Simulation summary

Cd4HgSeTe4 (space group Cm) was studied in HSE, where its closest atom–atom distance equals 2.663 Å. Sc6SiSe3S2 (space group C2/m) was studied in r²SCAN, where its closest atom–atom distance equals 2.590 Å. Within HSE, SrAsH (space group P21/m) is found to have a closest atom–atom distance of 1.545 Å. Within HSE, SrTlO2Br (space group P21/m) is found to have a closest atom–atom distance of 2.020 Å. Within r²SCAN, the (100) VCr8 surface (space group I4/mmm) (t_film = 17.0 Å) (remark: doubtful: a missing or small moment may come from starting with too little spin, or none) is found to have a closest atom–atom distance of 2.231 Å. Within HSE, RbMgMnCl6 (space group C2) is found to have a closest atom–atom distance of 2.298 Å. Within r²SCAN, Fe9Ge (space group C2/m) is found to have a closest atom–atom distance of 2.446 Å. Ga3AlSeTe5 (space group Cm) was studied in HSE, where its closest atom–atom distance equals 2.363 Å. InAl3As3Sb (space group Cm) was studied in HSE, where its closest atom–atom distance equals 2.450 Å. Within r²SCAN, PdAg4Sn (space group C2/m) is found to have a closest atom–atom distance of 2.755 Å. Fe3CoNi6 (space group P21/m) was studied in r²SCAN, where its closest atom–atom distance equals 2.432 Å. Within r²SCAN, La4Pd2Sn5 (space group C2/m) is found to have a closest atom–atom distance of 2.733 Å. Within r²SCAN, Ge6SiC (space group Cm) is found to have a closest atom–atom distance of 2.020 Å. Within GGA-PBEsol, FeCo2Pt5Ni2 (space group P2/m) is found to have a closest atom–atom distance of 2.524 Å. ZrTiO4 (space group C2/m) was studied in r²SCAN, where its closest atom–atom distance equals 1.885 Å. Co2AgCu2Al5 (space group Cm) was studied in r²SCAN, where its closest atom–atom distance equals 2.344 Å. Ca2Mg3Au2Ga (space group Cm) was studied in r²SCAN, where its closest atom–atom distance equals 2.714 Å. Within GGA-PBEsol, RbAgGaF6 (space group C2) is found to have a closest atom–atom distance of 1.849 Å. Within r²SCAN, Pd8InAl2 (space group C2/m) is found to have a closest atom–atom distance of 2.499 Å. Cu2ZrSSeTe (space group C2/m) was studied in HSE, where its closest atom–atom distance equals 2.368 Å. Within HSE, AgZnGaS3 (space group Cm) is found to have a closest atom–atom distance of 2.229 Å. Within r²SCAN, CoTe2 (space group C2/m) is found to have a closest atom–atom distance of 2.512 Å. Within r²SCAN, Ba3Zn2Ge4 (space group C2/m) is found to have a closest atom–atom distance of 2.480 Å. Within GGA-PBEsol, GdS2 (space group P21/c) is found to have a closest atom–atom distance of 2.170 Å. CdHgZn2Te4 (space group Cm) was studied in HSE, where its closest atom–atom distance equals 2.654 Å. Fe2Pd8Sb (space group C2/m) was studied in GGA-PBEsol, where its closest atom–atom distance equals 2.574 Å. ScMoO4F (space group C2/m) was studied in HSE, where its closest atom–atom distance equals 1.748 Å. Within r²SCAN, Ta6WC7 (space group C2/m) is found to have a closest atom–atom distance of 2.208 Å. GeO2 (space group Cc) was studied in r²SCAN, where its closest atom–atom distance equals 1.735 Å. SrSnS2 (space group P21/m) was studied in GGA-PBEsol, where its closest atom–atom distance equals 2.729 Å. Within HSE, Ga2NP (space group Cm) is found to have a closest atom–atom distance of 1.953 Å. Within HSE, CuSn2GaO4 (space group C2/m) is found to have a closest atom–atom distance of 1.875 Å.